Compound & System & Method & Result \\
\hline
gaseous ScMe2(OH) & name: hydroxodimethylscandium & ωB97X-D3(BJ) & Hirshfeld charge of the scandium atom 0.82 e; Hirshfeld partial charge on each Me ligand -0.28 e; net Hirshfeld charge of the hydroxide ligand -0.27 e \\
gaseous ScCl2(OiPr)⁻ & doublet, anion of: dichloro(isopropoxo)scandium & ωB97X-D3(BJ) & Hirshfeld charge of the scandium atom 0.22 e; partial charge per Cl atom (Hirshfeld) -0.42 e; Hirshfeld charge on the isopropoxide ligand -0.39 e; Hirshfeld Nα − Nβ for the Sc atom 0.93; Hirshfeld atomic spin population of each Cl 0.02; integrated Hirshfeld spin density on the isopropoxy group 0.03 \\
gaseous Sc(OMe)3⁺ & doublet, cation of: trimethoxoscandium & ωB97X-D3(BJ) & Hirshfeld charge of the scandium atom 0.96 e; Hirshfeld charge of the least positive methoxo (OCH₃) ligand -0.15 e; highest net Hirshfeld charge of any OCH3 ligand 0.34 e; Hirshfeld Nα − Nβ for the Sc atom 0.01; min Hirshfeld ρ_spin(OMe) over individual ligands 0.01; highest Hirshfeld spin population on any one OMe ligand 0.96 \\
gaseous ScCl2(OMe) & name: dichloro(methoxo)scandium & ωB97X-D3(BJ) & Hirshfeld charge of the scandium atom 0.75 e; partial charge per Cl atom (Hirshfeld) -0.28 e; Hirshfeld partial charge on the methoxido ligand -0.20 e \\